DFT results

diamond(111), with one H on each top C atom, after adsorbing 6.8 HF per nm², 0.88 nm² cell by HSE06//r²SCAN+rVV10 (remark: a rebuilt layer, which a real surface needn't reach; r2SCAN+rVV10 missed its lab check on level shifts) → ΔE<sub>vac</sub> vs. the unmodified surface (referenced to the potential deep in the slab) 0.97 eV